HSE06 + spin-orbit coupling predicts that Ag1 In3 Se5 (No. 1) has a Seebeck coefficient S (undoped, DOS scattering, 900 K) of -717 uV/K.

r²SCAN gives F1 S1 Sr1 (No. 64) a cell volume per atom of 20.1 Å3/atom.

r²SCAN+U gives Ca3 Ni3 O8 Pd1 (No. 166) (evaluated at temperature T = 300 K) a lattice thermal conductivity κL of an individual 100 nm crystallite along the a axis of 6.0 W m⁻¹ K⁻¹, a grain-interior phonon thermal conductivity parallel to b at 100 nm grain size of 6.0 W m⁻¹ K⁻¹ and a lattice contribution to the thermal conductivity along c within one grain of size 100 nm of 5.5 W m⁻¹ K⁻¹.

r²SCAN predicts that O 1s core-level photoemission in Ca1 O9 V4 (No. 85) (reference: IrO2, in space group 136) has a BE relative to the VBM of 530.22 eV, a core-level shift of 0.22 eV, an initial-state core-level shift of -1.09 eV and a final-state contribution to the core-level shift of 1.32 eV.